{"formula": "PtNi3Nb4", "sg": "Fmm2", "xc": "DFT-LDA", "remark": "doubtful: it includes the strain energy of another functional's geometry", "alloy formation enthalpy from the Pmma parent compounds NbPt and NbNi [meV/atom]": 28.09}
{"formula": "Hf4AuGeN2", "sg": "P-6m2", "xc": "TASK", "N(E) within ~0.4 eV of E_F [states/eV per atom]": 0.343}
{"formula": "ZnPt4Hf2Mg", "sg": "R-3m", "case": "(10-10) surface, film 5.2 angstroms in thickness", "xc": "HSE", "E_vac − E_F [eV]": 4.11}
{"formula": "GaIn2PAs2", "sg": "Pm", "case": "Sn-on-As substitution (Sn_{As}) (site 4 of 4), 1/8 substitution", "xc": "r2SCAN+rVV10", "substitution energy E_sub [eV]": 1.66}
{"formula": "MgZrSb", "case": "(001) film, about 7 Å thick (on the ordered crystal's own axes), with Lu for the outermost Mg", "xc": "WC", "E_vac − E_F [eV]": 2.96}
{"formula": "Zn4Cu3Ti", "sg": "P4/mmm", "case": "neutral Zn antisite on the Ti site (Zn_{Ti}), 32-site supercell, all Δμ = 0 relative to the elemental phases", "xc": "GGA-PBEsol", "ΔE_f [eV]": 0.66}
{"formula": "orthorhombic copper cadmium germanium sulfide", "case": "Ga-on-Cd substitution (Ga_{Cd}), 1/4 substitution", "xc": "r²SCAN", "a [Å]": 7.746, "cell length b [Å]": 6.509, "lattice constant c [Å]": 6.248, "mean dopant-site bond length (CN = 4) [Å]": 2.334, "change in average atomic volume [%]": -0.516}
{"formula": "B1 scandium arsenide", "case": "(001) surface, film 16.2 angstroms in thickness", "xc": "SevenNet-l3i5 (machine-learned potential)", "surface energy γ [J/m^2]": 0.60}
{"formula": "scheelite yttrium niobate", "case": "Sb-on-Y substitution (Sb_{Y}), 1/8 substitution", "measured": "undoped YNbO4 (C2/c): optical gap = 4.3 eV (luminescence excitation spectrum)", "xc": "HSE", "remark": "doubtful: the cell's symmetry or starting geometry may have kept it from a lower structure", "computed largest energy gap near the Fermi level [eV]": 4.194, "computed HOMO-LUMO gap [eV]": 4.194}
{"formula": "GaZn2Ti3", "sg": "Cmmm", "case": "(100) surface, film 5.9 angstroms in thickness", "xc": "r2SCAN+SOC", "remark": "doubtful: it includes the strain energy of another functional's geometry", "surface energy γ [J/m^2]": 1.84}
{"formula": "B1 potassium bromide", "case": "(001) surface, film 13.1 angstroms in thickness", "measured": "KBr (Fm-3m): ionisation energy = 8.37 eV (photoelectric threshold)", "xc": "r²SCAN", "ionisation energy [eV]": 6.27}
{"formula": "alpha-quartz GeO2", "sg": "P3121", "case": "(10-11) surface, 10.3 Å film", "xc": "HISS", "remark": "doubtful: it includes the strain energy of another functional's geometry", "surface energy γ [J/m^2]": 1.56}